First-principles data

Ca7 O32 Re1 Sn16 (Cm, monoclinic) was studied in r2SCAN meta-GGA (remark: the magnetic order is undecided), where its net magnetization equals 0.02 μB/atom.
The (010) surface of LiNiPO4 (Pnma) was studied in HSE06, as a correction to r²SCAN+rVV10 (remark: about 0.8 eV less on a face of like energy), where its HSE06-calculated ionization energy (IE) equals 7.58 eV and its HSE06 electron affinity of the most stable surface equals 2.00 eV.